wurtzite gallium nitride [No. 186], nickel replacing gallium (Ni_{Ga}), charge 0, spin 3/2, about C3v symmetry, nucleus: Ga with 4 N at 1.94 to 1.96 Å, 3.17 Å from the atom with the most spin, mean of 3 alike, the lower in isotropic coupling's size of 2 such by r2SCAN on HSE06 geometries (remark: the isotropic part lacks core polarization; in a test radical the isotropic part was over 25% off the all-electron value) -> ⁶⁹Ga isotropic hyperfine coupling -4.39 MHz, ⁶⁹Ga anisotropic hyperfine parameter b (A∥ = a + 2b) 0.90 MHz
beta-gallium(III) oxide [No. 12], native oxygen interstitial (O_{i}), charge +1, spin 1/2, about C1 symmetry, nucleus: Ga with 4 O at 1.83 to 1.88 Å, 2.84 Å from the atom with the most spin by PBEsol on HSE06 geometries (remark: the isotropic part lacks core polarization) -> ⁶⁹Ga isotropic hyperfine coupling -7.26 MHz, ⁶⁹Ga anisotropic hyperfine parameter b (A∥ = a + 2b) 0.31 MHz